Calculated properties

According to CCSD(T)//ωB97X-D3(BJ), the gas-phase protolysis Ni(CH2CHCH2)Cp + PH3 → Ni(PH2)Cp + CH3CHCH2 (remark: the same calculation in ωB97M-V missed its lab check on transition metals' reaction enthalpies; a large T1 diagnostic) has a Δ_rH(298 K) of 102.4 kJ/mol. According to LAK on r2SCAN geometries, an In atom (bonded to 5 O; 3.57 Å from the defect) at an O vacancy (charge +2; the missing O was bonded to 4 Zn; nearest metals Zn at 1.9 Å, Zn at 2.2 Å, Zn at 2.4 Å, Zn at 2.7 Å and Zn at 2.9 Å) in a-In–Ga–Zn–O with cation ratio In:Ga:Zn = 1:1:2 (remark: such values missed their lab check, which had only other elements; a learned potential made the glass) has a QCC C_Q for In-115 of -178 MHz. At the r²SCAN level, an O atom (bonded to 2 Ga and 1 Zn; 1.97 Å from the defect) at interstitial H (charge +1; as a hydroxyl; nearest metals Ga at 2.4 Å, Zn at 2.4 Å, Ga at 2.6 Å, Ga at 3.1 Å and Ga at 3.3 Å) in amorphous Ga-Zn oxide (Ga:Zn = 2:1) (remark: such values missed their lab check; a learned potential made the glass) shows a ¹⁷O quadrupole coupling C_Q (eQV_zz/h) of -4.71 MHz and an asymmetry parameter η of the electric field gradient tensor of 0.72. At the rev-vdW-DF2 level, the reaction Ni(iPr-dad)2(g) + 12 HCOOH(g) → Ni(s) + 4 HCN(g) + 24 CO(g) + 26 H2(g) (iPr-dad: 1,4-diisopropyl-1,4-diazabutadiene) (remark: this method missed its lab check, putting depositions too far uphill) shows an electronic energy change of the reaction, ΔE of 39.52 eV, a ΔG_rxn (200 °C, each gas at 1 bar) of 5.25 eV, a ΔG_rxn (300 °C, each gas at 1 bar) of -0.46 eV and a ΔG_rxn (400 °C, each gas at 1 bar) of -6.22 eV.